{"formula": "Ca2MgWO6", "sg": "P21/c", "case": "(001) surface, ending in Ca2O2 over 2 O and, on the other side, ending in 2 O over MgW", "xc": "DFT-r2SCAN", "mean surface energy [J/m²]": 1.36, "filled surface states above valence top [eV]": 0.83, "mean tensile surface stress averaged over directions [N/m]": 0.9}
{"formula": "tetragonal Mg2NiIr5B2", "sg": "#127", "case": "(310) facet, Ni2Ir2B2-terminated, with Mg beneath and, on the other side, Mg-terminated, with Mg and B beneath", "xc": "DFT-r2SCAN", "mean surface energy [J/m²]": 2.35, "mean tensile surface stress averaged over directions [N/m]": 1.7}